We ran RPBE on rescaled PBEsol geometries on decohesion at a (0001) layer of scandium atoms substituting for cobalt in Co (P63/mmc) (Sc coverage 4.78 atoms nm⁻² or 1 per 4 primitive 1×1 cells, no net cell charge, cleavage through a 1.98 Å interlayer gap) (remark: the same calculation in PBEsol missed its lab check) and found that its change in relaxed work of separation per Sc atom (bulk-to-surface segregation energy, negative if embrittling) is -1.15 eV and its relative change in relaxed cleavage energy compared with the pristine crystal is -22.1 %.